According to HSE06 hybrid DFT, the CsScS₂ (112̄0) surface [R3m, no. 160] (9.6-Å-thick slab) has a γ_surf of 0.38 J m⁻². At the r2SCAN meta-GGA level, the Ta₃Nb₄Rh (110) surface [P4/mmm, no. 123] (6.9-Å-thick slab) shows a mean NN distance of 2.738 angstrom, a film thickness (nucleus to nucleus) of 4.695 angstrom and a shortest interatomic contact of 2.574 angstrom.